First-principles data

VGa3O7 [R3m, no. 160], +2% (11-20) biaxial strain by DFT-HSE06 → calculated band gap 4.96 eV